compound & symmetry & lab value & theory & result \\
\hline
Ti2SeS & P-6m2 & - & r2SCAN+D3(BJ)-ATM & electronic DOS in a window of about ±0.2 eV centered on the Fermi energy 0.580 states/eV per atom; Fermi velocity averaged over the Fermi surface 2.399 10⁵ m/s \\
manganese & Fm-3m & Mn (I-43m): density = 7.45 g/cm³ (293 K) & DFT (PBEsol) & mass density 8.817 g/cm³; mean nearest-neighbour distance 2.446 Å; lattice constant a 3.459 Å; mean distance between the manganese site and the 12 closest atoms 2.446 Å \\